Simulation summary

| formula | symmetry | method | result |
|---|---|---|---|
| MoVSe$_4$ | P$\bar{6}$m2 | r²SCAN+rVV10 | absolute value of the nuclear quadrupole coupling constant of molybdenum 3.87 MHz; highest NQR transition frequency for Mo 1.16 MHz |
| SrBa$_2$B$_{18}$ | P4/mmm | r²SCAN | absolute value of the nuclear quadrupole coupling constant of strontium 0.302 MHz; highest NQR transition frequency for Sr 0.050 MHz |
| InPdBa$_4$ | P2$_1$/m | r²SCAN | absolute value of the nuclear quadrupole coupling constant of indium 89.0 MHz; highest NQR transition frequency for In 14.8 MHz |
| AlGaPdRu | Pmmm | r²SCAN | absolute value of the nuclear quadrupole coupling constant of palladium 97.4 MHz; highest NQR transition frequency for Pd 29.2 MHz; V$_{zz}$ at the Ga nucleus 4.24 ×10²¹ V/m²; asymmetry parameter of the electric field gradient at Ga 0.89; absolute value of the nuclear quadrupole coupling constant of gallium 17.5 MHz; highest NQR transition frequency for Ga 9.85 MHz |